DFT results

Calculations on the reaction Ni(cyclo[C(CHCH3)CHCHCHCH])(EtCp)* → Ni(EtCp)* + cyclo[C(CHCH3)CHCHCHCH]* on Al/Ni-terminated NiAl(110) with harmonic transition-state theory on RPBE//rev-vdW-DF2 (remark: an adsorbate's ring lies on the surface, and has nearly left its metal; no saddle, as the path falls straight to the products) yield a log10 kf(200 °C) in s⁻¹ of 11.7, a log10 kf(300 °C) in s⁻¹ of 12.0 and a log10 kf(400 °C) in s⁻¹ of 12.2.
With harmonic transition-state theory on rev-vdW-DF2, we obtain for the reaction Zr(CH3NCH2)(N(CH3)2)* → Zr(N(CH3)2)* + CH3NCH2* on Al-terminated D023-ZrAl3(110) (remark: this method missed its lab check on barriers) a log10 kf(200 °C) in s⁻¹ of -1.5, a log10 kf(300 °C) in s⁻¹ of 1.3, a log10 kf(400 °C) in s⁻¹ of 3.2 and a log₁₀(k_−1/s⁻¹), reverse step, per site with θ = 1 for each reacting adsorbate, T = 300 °C of 8.8.
With harmonic transition-state theory on optB88-vdW//rev-vdW-DF2, we obtain for the O*-driven removal of the hfac ligand from Ir(hfac)* as adsorbed CF3C(O)2CHC(CF3)O on iridium(100), leaving Ir* (hfac: hexafluoroacetylacetonate) (remark: the same calculation in rev-vdW-DF2 missed its lab check on barriers; only an estimate, as no saddle converged) a log10 of the forward rate constant in s⁻¹ at 200 °C, per site at unit coverages of -0.5, a log10 of the forward rate constant in s⁻¹ at 300 °C, per site at unit coverages of 2.0, a log10 of the forward rate constant in s⁻¹ at 400 °C, per site at unit coverages of 3.7 and a log₁₀(k_−1/s⁻¹), reverse step, per site with θ = 1 for each reacting adsorbate, T = 300 °C of 6.3.
Calculations on the surface reaction cyclo[C(CH3)(SiH2)CHCHCHCH]* -> cyclo[C(CH3)(SiH)CHCHCHCH]* + H* on Si-terminated ZrSi2(021) (cell setting with c < a < b) with harmonic transition-state theory on rev-vdW-DF2 (remark: this method missed its lab check on barriers; the barrier may be too low, as DFT didn't follow the whole path) yield a log10 kf(200 °C) in s⁻¹ of 9.0, a log10 kf(300 °C) in s⁻¹ of 10.0, a log10 kf(400 °C) in s⁻¹ of 10.7 and a log₁₀(k_−1/s⁻¹), reverse step, per site with θ = 1 for each reacting adsorbate, T = 300 °C of 7.9.
Calculations on the reaction HF* → F* + H* on Si-terminated IrSi(011) (axes b < a < c) precovered with 10.2 F per nm² (1.57 nm² cell) with harmonic transition-state theory on optB88-vdW//rev-vdW-DF2 (remark: the same calculation in rev-vdW-DF2 missed its lab check on clean surfaces' barriers; the surface itself rearranges; the layer rearranges into a lower form than its reference; an adsorbed state may be short-lived; the layer has a lower arrangement that the search missed; counts from the reactant's rearranged layer; the search may have missed a lower arrangement of the layer; may include a further rebuilding of the surface) yield a log10 kf(200 °C) in s⁻¹ of 4.5, a log10 kf(300 °C) in s⁻¹ of 5.8 and a log10 kf(400 °C) in s⁻¹ of 6.7.
With harmonic transition-state theory on RPBE//rev-vdW-DF2, we obtain for *CH2 + *O → *CH + *OH on Rh(100) a log10 of the forward rate constant in s⁻¹ at 200 °C, per site at unit coverages of 4.9, a log10 of the forward rate constant in s⁻¹ at 300 °C, per site at unit coverages of 6.2, a log10 of the forward rate constant in s⁻¹ at 400 °C, per site at unit coverages of 7.1 and a log₁₀(k_−1/s⁻¹), reverse step, per site with θ = 1 for each reacting adsorbate, T = 300 °C of -0.8.
With harmonic transition-state theory on rev-vdW-DF2, we obtain for MoF5* → MoF4* + F* on Mo(110) already carrying 7.1 × 10¹⁴ CH3/cm² (surface cell area 1.12 nm²) (remark: this method missed its lab check on clean surfaces' barriers; the layer rearranges into a higher form than its reference, and a lower one may exist; the barrier may be too high, as the path starts above the reactants' lowest state; may be too fast, as any rise to the separated fragments isn't counted) a log10 kf(200 °C) in s⁻¹ of 7.3, a log10 kf(300 °C) in s⁻¹ of 8.3 and a log10 kf(400 °C) in s⁻¹ of 9.0.
Calculations on the reaction Si3H8* → SiH3SiHSiH3* + H* on Si-terminated NiSi2(111) precovered with 5.2 CH2CHCH2 per nm² (1.15 nm² cell) with harmonic transition-state theory on RPBE//rev-vdW-DF2 (remark: the surface itself rearranges; the layer has a lower arrangement that the search missed; the layer rearranges into a lower form than its reference; the search may have missed a lower arrangement of the layer; the barrier may be too low, as DFT didn't follow the whole path; the reactant is unbound in this method, so this means little) yield a log10 kf(200 °C) in s⁻¹ of -8.4, a log10 kf(300 °C) in s⁻¹ of -5.0 and a log10 kf(400 °C) in s⁻¹ of -2.6.